{"formula": "trigonal ordered In0.25Ga0.75Te", "sg": "P3m1", "xc": "SevenNet-l3i5+D3(BJ) (machine-learned potential)", "min. optical phonon freq. at Γ (imag. as negative) [cm^-1]": 18.04}